Simulation summary

* a-HfO2 (6.7 OH/nm²), inhibitor layer of imidazole (bound by imidazole + OH* → C3H3N2* + H2O), 1.19 nm² supercell: HSE06-D3(BJ)//r2SCAN+rVV10 (remark: r2SCAN+rVV10 missed its lab check on layers' densities and losses; one patch of a glass that a learned potential made; the full layer is unfavourable at 200 °C and 100 Pa) number of molecules per unit area at saturation (until sites run out or further molecules gain over 0.5 eV less than the first) 2.5 molecules per nm²
* Cu3Al (Pmmn), Cu on Al's site paired with one Al vacancy, with the a axis shorter than b: r2SCAN + transition-state theory with r2SCAN vibrations (remark: this method missed its lab check on diffusion in compounds; its lowest form is Cu vacancy plus 2 × Cu on Al's site; a lower path may exist) lg D of the migrating defect in the [001] direction (c axis), D in cm² s⁻¹, 300 °C -11.9
* (111) surface of silicon with one F atop every top-layer Si atom, etch step (*Si)3Si• + COF2(g) → (*Si)3SiF + COF(g) (the dangling bond taking F from COF2), 1.15 nm² surface cell: r2SCAN+rVV10 (remark: not checked against measurements) E_ads before reaction (negative = bound) -0.29 eV, overall reaction energy, separated reactants to separated products -0.42 eV, reaction energy to the adsorbed products, referenced to the separated reactants, excluding desorption -0.59 eV, ΔE_des of the gaseous product 0.17 eV
* fourth intermediate in the aqueous cleavage of the Si-O bond of Si(OSiH3)F2-OSiH3 (a cluster model of SiO2) by F⁻ with NH4⁺, 3 further explicit waters, etchant at 1 mol/L, its parts already together, associative path; at this point: adduct: ωB97M-V/SMD//B3LYP-D4 WBI of the Si–O bond to the leaving group 0.33, partial charge on the central Si from IAO population analysis 1.93 e, IAO atomic charge on the departing O atom -0.84 e
* IrTe2 (C2/m), relaxed using the r2SCAN functional, b the shortest axis and a the longest: HSE06 + Boltzmann transport with a constant mean free path (remark: not checked against measurements) [ρ(B) − ρ(0)]/ρ(0) (orbital, B ⊥ J, mean of three axes, Bλ = 100 T nm) 0.78 %, [ρ(B) − ρ(0)]/ρ(0) (orbital, B ⊥ J, mean of three axes, Bλ = 1000 T nm) 31 %, orbital LMR at B × MFP = 100 T nm (mean of three axes) 0.59 %, orbital LMR at B × MFP = 1000 T nm (mean of three axes) 22 %
* low-density a-InGaZnO4 model with ρ = 5.53 g·cm⁻³, Zn atom (bonded to 4 O at 1.95 to 1.99 Å), defect-free quenched configuration #8: HSE06 on r2SCAN geometries (remark: such values missed their lab check; a learned potential made the glass) ⁶⁷Zn quadrupolar coupling constant C_Q -14.8 MHz
* gaseous SbF3⁻, doublet, anion of: antimony trifluoride: ωB97X-D3(BJ) zero-point energy correction 0.117 eV
* YRu2Ge2 (I4/mmm), r2SCAN structure: r2SCAN+SOC ballistic-limit conductance per cross-sectional area, current crossing the (001) plane 0.607 ×10¹⁵ S/m², ballistic-limit conductance per cross-sectional area, current crossing the (100) plane 0.435 ×10¹⁵ S/m², ballistic-limit conductance per cross-sectional area, current crossing the (110) plane 0.423 ×10¹⁵ S/m², ballistic-limit conductance per cross-sectional area, current crossing the (101) plane 0.472 ×10¹⁵ S/m², ballistic-limit conductance per cross-sectional area, current crossing the (111) plane 0.429 ×10¹⁵ S/m²